Calculated properties

Formula & Symmetry & Method & Volume [Å³/atom] \\
\hline
Ba$_{2}$Ca$_{3}$Zn$_{2}$ & Cmmm & DFT (r2SCAN) & 37 \\
Y$_{4}$CuS$_{3}$ & Cmmm & DFT (r2SCAN) & 22 \\
Mg3Pt2In & Fd-3m & DFT (r2SCAN) & 19 \\
ScWFe$_{4}$ & F$\bar{4}$3m & DFT (r2SCAN) & 14 \\
Y$_{3}$Pt & Pnma & DFT (r2SCAN) & 28 \\
Y$_{3}$Rh$_{9}$Si$_{2}$Sb$_{3}$ & P$\bar{6}$2m & DFT (r2SCAN) & 17 \\
Sr$_{6}$Ga$_{2}$Bi & Immm & DFT (r2SCAN) & 38 \\
Sm2CoGe2 & C2/m & DFT (r2SCAN) & 21 \\
HfTi$_{2}$Pd$_{4}$As$_{4}$ & Pm & DFT (r2SCAN) & 17 \\
NbCo$_{2}$Rh & P4/mmm & DFT (r2SCAN) & 13 \\
Y$_{2}$Pd$_{4}$CuAs$_{3}$ & P$\bar{4}$m2 & DFT (r2SCAN) & 18 \\
CrFeB$_{2}$ & Pmc2$_{1}$ & DFT (r2SCAN) & 8 \\